DFT results

amorphous phase of InGaZnO$_4$ (270 K/ps quench), O atom (bonded to 2 In, 1 Ga and 1 Zn; to 2 In and 1 Ga without the defect; 3.28 Å from the defect) at an O vacancy holding two H (charge +2; as one H on metal and a hydroxyl; the missing O was bonded to 3 Zn; nearest metals Zn at 1.8 Å, Zn at 2.2 Å, Zn at 2.5 Å, Zn at 3.2 Å and In at 3.7 Å) by LAK on r²SCAN geometries (remark: such values missed their lab check; a learned potential made the glass) -> ¹⁷O quadrupolar coupling constant C_Q 2.86 MHz